| Formula | Space group | observed | Method | Shear modulus [GPa] | E-modulus [GPa] |
|---|---|---|---|---|---|
| Al24PtTi7 | P4/mmm, no. 123 | - | DFT-r2SCAN | 86 | 207 |
| ZrH2P2O6 | P-3m1, no. 164 | - | r2SCAN+D4 | 26 | 65 |
| CdCa2Se3 | Cc, no. 9 | - | r2SCAN+rVV10 | 6 | 17 |
| Ta3Mo2Os | Cmmm | - | DFT-r2SCAN | 124 | 321 |
| TlGe3SbTe5 | R3m, no. 160 | - | r2SCAN+rVV10 | 25 | 61 |
| Ga8InPd16Zr7 | Fm-3m, no. 225 | - | DFT-PBEsol | 12 | 36 |
| Pb3GeSe4 | Pm-3m, no. 221 | - | r2SCAN+rVV10 | 33 | 83 |
| InBa4SbO8 | Cmmm, no. 65 | - | DFT-PBEsol | 50 | 129 |
| Bi2Sr3O | Cmcm, no. 63 | - | DFT-r2SCAN | 22 | 56 |
| SnInPd3Na | P3m1, no. 156 | - | DFT-r2SCAN | 42 | 109 |
| WAl24Ga7N32 | P1, no. 1 | - | DFT-r2SCAN | 119 | 299 |
| MoZrGe | Pnma, no. 62 | - | DFT-r2SCAN | 97 | 245 |
| WHfN2 | Pnma, no. 62 | - | DFT-r2SCAN | 175 | 443 |
| GdPdAl | P-62m | - | DFT-r2SCAN | 35 | 94 |
| Ni9La2Sb | Cmmm, no. 65 | - | DFT-r2SCAN | 60 | 157 |
| LaSn2 | Cmmm | - | r2SCAN+rVV10 | 29 | 74 |
| In6CoY2 | Cmmm, no. 65 | - | DFT-r2SCAN | 20 | 53 |
| CdHo4S2 | Cmcm, no. 63 | - | DFT-r2SCAN | 37 | 96 |
| SbAs3Te6 | P21/m, no. 11 | - | r2SCAN+rVV10 | 9 | 23 |
| GaMgAgSe3 | C2221, no. 20 | - | DFT-r2SCAN | 18 | 49 |
| AgY2 | I4/mmm, no. 139 | - | DFT-r2SCAN | 27 | 70 |
| RhGd | Pm-3m, no. 221 | - | DFT-r2SCAN | 30 | 84 |
| PdZr3 | Cmcm, no. 63 | - | DFT-r2SCAN | 31 | 86 |
| V5Ge2B | I4/mcm, no. 140 | - | DFT-r2SCAN | 124 | 309 |
| SnSc3B | Pm-3m, no. 221 | - | r2SCAN+rVV10 | 76 | 178 |
| VHfO4 | C2/m, no. 12 | - | DFT-r2SCAN | 53 | 142 |
| BeCa2AsP | Cmc21, no. 36 | - | r2SCAN+rVV10 | 34 | 84 |
| Ba2CaMgAl2F14 | C2/c | - | DFT-r2SCAN | 35 | 90 |
| 2H-CdI2 | - | shear modulus 8.51 GPa (CdI2 type, 298 K, Hill average from single-crystal constants, Brillouin scattering) | r2SCAN+rVV10 | 9 | 24 |
| Al3AuNb2 | P63/mmc, no. 194 | - | DFT-r2SCAN | 106 | 262 |
| SrRh3Sb2 | C2/m | - | DFT-PBEsol | 53 | 140 |
| alpha-NbO2 | I41/a, no. 88 | shear modulus 97.19 GPa (tetragonal, 296 K, Hill average from single-crystal constants, ultrasonic pulse) | r2SCAN+rVV10 | 91 | 242 |